We ran r²SCAN+rVV10 on a sheet of Hf2ZrS2Se4 (space group Cm) (1 layer) (remark: doubtful) and found that its CBM depth below vacuum is 5.04 eV. We ran PW91 on the (110) surface of RuCuAl (space group F-43m) (6.0 Å film) and found that its E_vac − EF is 4.48 eV.